DFT results

When La3MgNi8 in R3m is calculated with DFT-r2SCAN, the colour CIELAB (L*) is 79, the colour CIELAB (a*) is 0.00, the colour CIELAB (b*) is 2 and the colour CIELAB (C*) is 2. We ran DFT-r2SCAN on TaNiPtZn in F-43m and found that its colour CIELAB (L*) is 77, its colour CIELAB (a*) is -1, its colour CIELAB (b*) is 7 and its colour CIELAB (C*) is 7. We ran DFT-r2SCAN on Nb3In in P4/mmm and found that its colour CIELAB (L*) is 82, its colour CIELAB (a*) is -3, its colour CIELAB (b*) is 6 and its colour CIELAB (C*) is 7. When ZrZnSb2 in P4/mmm is calculated with DFT-r2SCAN, the colour CIELAB (L*) is 83, the colour CIELAB (a*) is -3, the colour CIELAB (b*) is 7 and the colour CIELAB (C*) is 8. We ran DFT-r2SCAN on Ca6Rh2Pt in Immm and found that its colour CIELAB (L*) is 76, its colour CIELAB (a*) is 0.00, its colour CIELAB (b*) is 1 and its colour CIELAB (C*) is 1. When HfZr3Mo8 in R3m is calculated with DFT-r2SCAN, the colour CIELAB (L*) is 84, the colour CIELAB (a*) is -1, the colour CIELAB (b*) is 1 and the colour CIELAB (C*) is 2. We ran DFT-r2SCAN on MgPd6Ga5 in Cmmm and found that its colour CIELAB (L*) is 76, its colour CIELAB (a*) is 10, its colour CIELAB (b*) is 16 and its colour CIELAB (C*) is 19. When TiPtZn in P-62m is calculated with DFT-r2SCAN, the colour CIELAB (L*) is 79, the colour CIELAB (a*) is 1, the colour CIELAB (b*) is 2 and the colour CIELAB (C*) is 3.